DFT results

Task: estimate the r2SCAN result for Mn3Zn5 (space group Cmmm).
Answer: R(450 nm) 56 %, R(550 nm) 56 %, R(633 nm) 62 % and R(650 nm) 62 %

Task: estimate the r2SCAN result for Ni2ZnSi (space group Fm-3m).
Answer: R(450 nm) 43 %, R(550 nm) 30 %, R(633 nm) 39 % and R(650 nm) 41 %

Task: estimate the r2SCAN result for YMg3Ag2 (space group P63/mmc).
Answer: R(450 nm) 68 %, R(550 nm) 52 %, R(633 nm) 66 % and R(650 nm) 69 %

Q: What does r2SCAN give for GdTiGe (space group P4/nmm)?
A: The R(450 nm) is 46 %, the R(550 nm) is 45 %, the R(633 nm) is 45 % and the R(650 nm) is 45 %.

Q: What does r2SCAN give for SrPt2ZnGa2 (space group P-3m1)?
A: The R(450 nm) is 40 %, the R(550 nm) is 60 %, the R(633 nm) is 68 % and the R(650 nm) is 68 %.

Q: What does r2SCAN give for CaPd3B (space group P21/m)?
A: The R(450 nm) is 50 %, the R(550 nm) is 49 %, the R(633 nm) is 52 % and the R(650 nm) is 52 %.

Q: What does r2SCAN give for Zr3NiRhPtAl3 (space group P-6)?
A: The R(450 nm) is 52 %, the R(550 nm) is 58 %, the R(633 nm) is 56 % and the R(650 nm) is 56 %.

Task: estimate the r2SCAN result for MgZrZn17 (space group R3m).
Answer: R(450 nm) 69 %, R(550 nm) 66 %, R(633 nm) 63 % and R(650 nm) 63 %

Q: What does r2SCAN give for Hf3Ni2IrGa3 (space group P-62m)?
A: The R(450 nm) is 54 %, the R(550 nm) is 51 %, the R(633 nm) is 48 % and the R(650 nm) is 49 %.

Q: What does r2SCAN give for Pd5Sn2 (space group Cccm)?
A: The R(450 nm) is 54 %, the R(550 nm) is 56 %, the R(633 nm) is 61 % and the R(650 nm) is 61 %.

Task: estimate the r2SCAN+rVV10 result for BaTiSe3 (space group Cmc21).
Answer: R(450 nm) 30 %, R(550 nm) 32 %, R(633 nm) 36 % and R(650 nm) 36 %

Q: What does r2SCAN give for LiCeNi4 (space group F-43m)?
A: The R(450 nm) is 52 %, the R(550 nm) is 57 %, the R(633 nm) is 62 % and the R(650 nm) is 62 %.

Q: What does r2SCAN give for SrPd2Ag2Al (space group Cmmm)?
A: The R(450 nm) is 56 %, the R(550 nm) is 62 %, the R(633 nm) is 66 % and the R(650 nm) is 64 %.

Task: estimate the r2SCAN result for Y3Mg3PdGe2 (space group P-62m).
Answer: R(450 nm) 52 %, R(550 nm) 48 %, R(633 nm) 49 % and R(650 nm) 49 %

Task: estimate the r2SCAN result for TbIrSi (space group Pnma).
Answer: R(450 nm) 41 %, R(550 nm) 41 %, R(633 nm) 42 % and R(650 nm) 43 %

Q: What does r2SCAN give for Ca3Cu2Zn7 (space group R-3m)?
A: The R(450 nm) is 68 %, the R(550 nm) is 78 %, the R(633 nm) is 83 % and the R(650 nm) is 82 %.